trigonal Nb₃RuN₄ (space group P3̄m1)
functional: PET-MAD-S 1.6 (machine-learned potential)
formation energy per atom: -0.86 eV atom⁻¹

cubic RuIr₇ (space group Fm3̄m)
functional: HSE06
formation energy per atom: -0.01 eV atom⁻¹

orthorhombic WMoIrCu (space group Pmmm)
functional: PBEsol
formation energy per atom: 0.06 eV atom⁻¹

monoclinic Mg₄ZnCdSe₆ (space group C2/m)
functional: vdW-DF2
formation energy per atom: -1.01 eV atom⁻¹